First-principles data

Crystal	Space group	Case	Method	Result	expt.
tetragonal CsAuI3 perovskite	I4/mmm	(110) surface	r2SCAN+rVV10	E_surf 0.25 J m⁻²	-
blue gold (In2Au)	-	-	DFT (PBEsol)	ΔHf -0.25 eV per atom	formation enthalpy -18 kcal/mol (298.15 K)
B3As2O6F3	R-3c	-	HSE06 hybrid DFT	atomic volume 16.8 Å^3/atom	-
ReTa2RhBi12O28	P1	(01-1) slab	r2SCAN meta-GGA	E_surf 0.54 J m⁻²	-
SrCa2Al6C6	P-3m1	-	HSE06 hybrid DFT	calculated smallest direct gap 1.97 eV	-
ordered ZrFeGe0.5Si0.5	Pmn2_1	(011) slab	r2SCAN meta-GGA	E_surf 2.12 J m⁻²	-
Sn3O2F2	Cmc2_1	-	r2SCAN meta-GGA	magnetization M 0.00 μ_B/atom	-
Ba2Ti3O8	C2/m	-	HSE06 hybrid DFT	calculated smallest direct gap 4.37 eV; calculated Eg^SOC 4.32 eV	-
Ba8Cd8O15(O2)	P1	no spin	r2SCAN meta-GGA	density ρ 6.78 g/cm^3; E_coh per atom 4.19 eV per atom	-
Sc2YCaSiAs	P4/nmm	-	r2SCAN meta-GGA	ΔHf -0.94 eV per atom	-
AlGaCuLiS4	I-4	(100) slab	r2SCAN meta-GGA	E_surf 0.78 J m⁻²	-
lanthanum niobium oxide La6NbO12	R-3	-	a learned potential, on slabs that it relaxed and DFT didn't	Wulff-averaged surface energy from slabs optimized by a machine learning interatomic potential without DFT relaxation 0.77 J m⁻²; area fraction of the dominant facet family in the Wulff shape (MLIP-relaxed slabs, no DFT relaxation) 74 %; flatness of the equilibrium crystal shape from slabs relaxed with a machine-learning potential rather than DFT 1; elongation of the equilibrium crystal shape from slabs relaxed with a machine-learned potential rather than DFT 1.22; Wulff shape sphericity (MLIP-relaxed slabs, no DFT relaxation) 0.87	-
calcium cadmium sulfide Ca3CdS4	Pm-3m	-	r2SCAN+rVV10	shear elastic modulus 42 GPa; elastic modulus 105 GPa	-
zirconium iridium oxide Zr24IrO47	P1	-	r2SCAN meta-GGA	shear elastic modulus 88 GPa; elastic modulus 230 GPa	-
L10 GaTi	-	-	r2SCAN meta-GGA	density ρ 6.33 g/cm^3; signed distance to the hull of all other phases (positive above) -18 meV per atom; E_coh per atom 4.29 eV per atom; total density of states (TDOS) at EF 0.61 per eV per atom	-
scandium magnesium silicide ScMg2Si2	P4/mbm	(112) slab	r2SCAN meta-GGA	E_vac − EF 4.26 eV	-
yttrium platinum germanide YPtGe	Pnma	-	r2SCAN meta-GGA	atomic volume 19.4 Å^3/atom	-
gadolinium magnesium zirconium oxide Gd2MgZrO6	R3	-	HSE06 hybrid DFT	low-frequency dielectric constant 16.9	-
strontium palladium selenide Sr2PdSe	R-3m	elements: metals	r2SCAN meta-GGA	lowest antisite pair formation energy 5.16 eV	-
CrAl3Mg8Ag4Te16	P-4m2	v_Mg^0 center, Mg-rich	r2SCAN meta-GGA	formation enthalpy 3.31 eV	-
brizziite (sodium antimonate)	-	-	r2SCAN meta-GGA	density ρ 4.94 g/cm^3; signed distance to the hull of all other phases (positive above) -86 meV per atom; E_coh per atom 4.22 eV per atom	density 4.8 g/cm³ (powder, commercial grade, about 95% pure)
ordered In0.25Ga0.75N	I-42m	-	r2SCAN+rVV10	atomic volume 12.2 Å^3/atom	-
palladium zinc aluminum hydride Pd8Zn4Al4H	P4mm	non-spin-polarized	r2SCAN meta-GGA	atomic volume 13.5 Å^3/atom	-
gadolinium gallium oxide Gd12Ga4O23	Pm	-	r2SCAN meta-GGA	incompressibility 137 GPa	-